Calculated properties

Crystal; Symmetry; System; Method; Result; expt.
MgSe2Zn; R3m; -; DFT (PBE); harmonic mean of the directional hole effective masses 0.321 mₑ; -
zinc-blende BeSe; -; -; DFT (PBEsol); "harmonic mean of the directional hole effective masses 0.351 mₑ; G_Hill 53.67 GPa; modulus of elasticity (Hill average) 131.4 GPa; stiffness matrix element C11 130.9 GPa; stiffness matrix element C12 53.79 GPa"; -
InP; -; uniaxially strained by +2.4% along [110]; TPSS; harmonic mean of the directional hole effective masses 0.108 mₑ; unstrained InP (F-43m): hole mass 0.64 m_e (density-of-states)
AlGaSb2; P-4m2; +2.4% biaxial strain parallel to (001); rSCAN; "harmonic mean of the directional hole effective masses 0.103 mₑ; strain energy Es 8.965 meV per atom; mean in-plane normal stress in the tension-positive convention 2.006 GPa"; -